First-principles data

* reduced-density amorphous InGaZnO4 (ρ = 5.53 g cm⁻³), Zn atom (bonded to 3 O; 3.21 Å from the defect) at an O vacancy (charge +2; the missing O was bonded to 2 In and 1 Zn; nearest metals Zn at 2.8 Å, In at 2.9 Å, Zn at 3.2 Å, In at 3.3 Å and Ga at 3.6 Å): LAK on r2SCAN geometries (remark: such values missed their lab check; a learned potential made the glass) QCC C_Q for Zn-67 47.9 MHz